When HfZr2Rh3 (space group #71) (ε_biax = -0.5% in the (001) plane) is calculated with r²SCAN, the a is 3.236 Å, the cell parameter along the b axis is 4.350 Å, the lattice parameter c is 15.13 Å, the crystallographic density Dx is 10.44 g/cm³, the average nearest-neighbour interatomic distance is 2.721 Å and the shortest bond length from Hf to its first coordination sphere is 2.702 Å.
When Ni3PdPt4Bi8 (space group #164) is calculated with r²SCAN, the a is 8.589 Å, the lattice parameter c is 5.419 Å, the crystallographic density Dx is 13.12 g/cm³ and the average nearest-neighbour interatomic distance is 2.748 Å.